Simulation summary

At the ωB97X-V level, the transition state for formation of Re(SiH3)Cl4 and SiH3Cl from ReCl5 and Si2H6 by homogeneous vapor-phase silylation (via the spin-triplet route) shows an incipient Si–Cl bond distance of 2.34 angstrom and a Mayer bond order (MBO) of the Si–Cl bond being formed of 0.62.
At the ωB97X-D3(BJ) level, the product complex of the gas-phase ligand exchange IrCl3 + SiH(CH3)3 → IrHCl2 + SiCl(CH3)3 (triplet) shows a Si–Cl distance (bond formed in the reaction) of 2.13 angstrom and a MBO of the Si–Cl bond that forms in the reaction of 0.92.
At the ωB97X-D3(BJ) level, the gas-phase addition OsO4 + SiH2Cl2 → OsO3(SiH2ClO)Cl shows a Si–Cl distance in the product (broken bond) of 3.02 angstrom, a MBO of the broken Si–Cl bond in the product of 0.08, a product Os-Cl bond length (bond formed by the reaction) of 2.34 angstrom, a Mayer bond order of the new Os-Cl bond in the product of 0.87, a product Si-O bond length (bond formed by the reaction) of 1.65 angstrom and a Mayer bond order of the new Si-O bond in the product of 1.02.
According to ωB97X-D3(BJ), the gas-phase oxidative addition CuCp + SiH2Cl2 → Cu(SiH2Cl)CpCl (remark: a species has a lower, rearranged form; the bond is only partly broken in the product) has a Si–Cl distance in the product (broken bond) of 2.46 angstrom, a MBO of the broken Si–Cl bond in the product of 0.42, a product Cu-Si bond length (bond formed by the reaction) of 2.29 angstrom, a Mayer bond order of the new Cu-Si bond in the product of 0.57, a product Cu-Cl bond length (bond formed by the reaction) of 2.13 angstrom and a Mayer bond order of the new Cu-Cl bond in the product of 0.76.